Computed values

According to PET-OMat-S (machine-learned potential), WReTe4 [No. 187] (remark: doubtful: it includes the strain energy of another functional's geometry) has an E_f of 0.1 eV atom⁻¹. According to PET-OMat-S (machine-learned potential), FeBN2 [No. 187] (remark: doubtful: it includes the strain energy of another functional's geometry) has an E_f of 0.0 eV atom⁻¹. At the r²SCAN level, In2ZnGe [No. 63] (remark: doubtful: it includes the strain energy of another functional's geometry) shows an E_f of 0.2 eV atom⁻¹. According to PET-MAD-S 1.6 (machine-learned potential), Sc2Nb2Al3 [No. 191] has an E_f of -0.4 eV atom⁻¹. According to LDA, GeSSe [No. 156] has an E_f of -0.2 eV atom⁻¹. At the r²SCAN level, Ba2InTaO6 [No. 123] shows an E_f of -2.9 eV atom⁻¹. At the SCAN level, ZnCd3Se2Te2 [No. 156] (remark: doubtful: it includes the strain energy of another functional's geometry) shows an E_f of -0.5 eV atom⁻¹. According to GGA-PBE, Cd4SnS6 [No. 9] has an E_f of -0.5 eV atom⁻¹. At the GGA-PBE level, Mn2FeO3 [No. 164] shows an E_f of -1.1 eV atom⁻¹. At the PBE+U level, KBa3V4O12 [Pmmm] shows an E_f of -2.7 eV atom⁻¹. According to MACE-MPA-0+D3(BJ) (machine-learned potential), LiInO2 [No. 92] has an E_f of -1.9 eV atom⁻¹. According to PET-OMAD-S (machine-learned potential), Ti2Nb2CN3 [No. 47] has an E_f of -1.4 eV atom⁻¹.